{"compound": "one adsorbed Zn atom on the bare (100) surface of ZrN", "system": "unreacted adsorbed state", "method": "PBEsol", "remark": "the same calculation in r2SCAN+rVV10 missed its lab check", "Eb = E_slab + E_atom − E_slab+atom [eV]": 0.70}